First-principles data

Formula	Symmetry	System	Theory	Electron band mass [m_e]
Mg₃Zn₃S₅Se	No. 156	-1.5% strain applied along the [11-20] axis	LAK	0.26